Computed values

Formula	Space group	Case	measured	Theory	Remark	Result
Ti2Nb5Mo	I4/mmm, #139	(100) facet, 11.4 Å film	-	r2SCAN	-	DOS near EF (about ±0.2 eV) 1.478 states/eV per atom
GeSiC	Cm, #8	P atom occupying a C lattice site (P_{C}) (site 1 of 2), 1 in 12	-	PBEsol	-	DOS near EF (about ±0.4 eV) 0.165 states/eV per atom
α-quartz germanium oxide	-	Mn atom occupying a Ge lattice site (Mn_{Ge}), 1 in 9	undoped GeO2 (hexagonal, quartz type, P3121): band gap 6.6 eV	DD-r²SCANH	-	theoretical max. energy gap near EF 5.220 eV; theoretical energy of the lowest unoccupied state relative to the highest occupied state 5.220 eV; total spin moment per cell 3 μB; max. atomic spin moment ms 2.623 μB
MnPd8	I4/mmm, #139	-	-	PBEsol	-	single-crystal elastic constant C13 169.8 GPa; single-crystal elastic constant C33 236.6 GPa; single-crystal elastic constant C44 95.70 GPa; max. atomic spin moment ms 3.882 μB; polycrystalline Poisson's ratio ν (Hill average) 0.351; polycrystalline longitudinal sound velocity 4.894 km s⁻¹
orthorhombic silicon(IV) sulfide	Ibam, #72	I atom occupying a S lattice site (I_{S}), 1 in 24	-	r²SCAN+D3(BJ)	-	theoretical max. energy gap near EF 2.155 eV; theoretical energy of the lowest unoccupied state relative to the highest occupied state 0.524 eV
ZrPdSi	Pnma, #62	Sn atom occupying a Pd lattice site (Sn_{Pd}), 1 in 8	-	LDA	-	theoretical energy of the lowest unoccupied state relative to the highest occupied state 0.000 eV
shandite-type Ni3In2Se2	-	Te atom occupying a Se lattice site (Te_{Se}), 1 in 8	-	r2SCAN	-	DOS near EF (about ±0.4 eV) 0.484 states/eV per atom
V4Rh5	-	(100) slab, about 8 Å thick ({110} on the underlying cubic axes), with Ru for the outermost Rh	-	HSE06	-	work function φ 3.85 eV
hafnium disulphide (HfS2)	R-3m, #166	nanosheet, 3 layers	-	evGW0@PBEsol	-	theoretical minimum direct band gap 3.334 eV
LaInZnTeSe2	Pm, #6	-	-	AM05	-	hole effective mass (harmonic mean over directions) 0.646 m_e
TaNbW6	P4/mmm	neutral W vacancy (site 1 of 3), 32-atom cell, from the pure elements	-	PBEsol	-	E_f 5.45 eV
Al2TeSSe	Cc, #9	-	-	PET-MAD-S 1.6 (machine-learned potential)	-	cell volume per atom 28.8 Å³ per atom
PbGaBO4	Pnma	neutral Ga vacancy, 28-atom cell	-	N12-SX	-	theoretical max. energy gap near EF 2.569 eV; theoretical energy of the lowest unoccupied state relative to the highest occupied state 0.000 eV; total spin moment per cell 3 μB; max. atomic spin moment ms 0.667 μB
bixbyite In2O3	Ia-3	Co substituting for In (site 1 of 2), 1 in 16	-	r2SCAN	-	total spin moment per cell 4 μB; max. atomic spin moment ms 3.074 μB
YFeF6	C2/m, #12	-	-	PBEsol+DMFT	-	largest lasting magnetic moment of any d shell in the paramagnetic regime 4.808 μB; maximum equal-time d-shell moment 4.826 μB
lanthanum yttriate (LaYO3)	P-6m2, #187	-	-	optB88-vdW	-	cell volume per atom 20.7 Å³ per atom
SrMgSi	Pnma, #62	(100) facet, 7.7 Å film	-	PBEsol	-	surface energy per unit area 1.08 J m⁻²
SiGe3S4Se4	P1	-	-	SevenNet-l3i5+D3(BJ) (machine-learned potential)	-	B0 16 GPa
GaAl5P6	P31m, #157	O atom occupying a P lattice site (O_{P}) (site 2 of 3), 1 in 18	-	HSE06	-	theoretical max. energy gap near EF 1.467 eV; theoretical energy of the lowest unoccupied state relative to the highest occupied state 0.000 eV
Rb5H3Cl2	C2/m, #12	(010) facet, 6.5 Å film	-	PBEsol	doubtful: the cells may differ in a second way, such as a distortion that only some of them made, so their differences needn't come from the stated change	E_vac − E_VBM 3.43 eV
SnGeS4	I-4	-	-	HSE06	-	theoretical band gap Eg 3.40 eV
WMo9Ge4Si2	P1, #1	neutral Mo vacancy defect (v_{Mo}) (site 5 of 8), 32-atom cell	-	AM05	-	DOS near EF (about ±0.4 eV) 0.610 states/eV per atom
SrPt3	C2/m, #12	Au atom occupying a Pt lattice site (Au_{Pt}) (site 2 of 3), 1 in 27	-	PBEsol	-	substitution energy E_sub -0.01 eV
La4B2N5	C2/m, #12	neutral N self-interstitial (N_{i}), 33-atom cell, from the pure elements	-	optB88-vdW	doubtful: it includes the strain energy of another functional's geometry	E_f 0.61 eV